Computed values

At the r2SCAN level, monoclinic Co$_{4}$NiPt (C2) shows an atomic volume of 11.6 Å³ per atom.

According to r2SCAN, cubic Yb$_{2}$Pa$_{2}$O$_{7}$ (Fd$\bar{3}$m) has an atomic volume of 14.5 Å³ per atom.